DFT results

We ran DFT (LDA) on the (010) surface of AgGa2Al3 [C2/m] (8.7 Å film) (remark: doubtful: it includes the strain energy of another functional's geometry) and found that its surface energy is 0.99 J/m2.
We ran DFT-r2SCAN on Cr2Al3 [P4_132, cubic] and found that its computed band gap is 0.00 eV.